Q: What does PBEsol on HSE06 geometries give for As on Zr's site in monoclinic ZrO2 [P21/c] (charge -2, spin 1/2, about C1 symmetry, nucleus: Zr with 7 O at 2.06 to 2.28 Å, 3.16 Å from the atom with the most spin) (remark: this charge is never the stable one)?
A: The quadrupole coupling eQVzz/h of ⁹¹Zr is -22.1 MHz and the net spin on the atom (in its Voronoi cell) is 0.024 electrons.